PBEsol on r2SCAN geometries predicts that Sb on Ta's site in amorphous Ru50Ta50 (mean over sites) (remark: the same calculation in r2SCAN missed its lab check; a learned potential made the glass; only 1 site gave a value; sites were chosen for an easy hop of the host's atom) has an activation energy of the vacancy hop relative to Ta's own (barrier difference less binding) of -1.22 eV.

PBEsol on r2SCAN geometries predicts that Bi at an Ta site in a-Ni50Ta50 (averaged over sites) (remark: the same calculation in r2SCAN missed its lab check; a learned potential made the glass; some hops end in hardly any well; only 2 sites gave a value; sites were chosen for an easy hop of the host's atom) has an activation energy of the vacancy hop relative to Ta's own (barrier difference less binding) of -0.99 eV.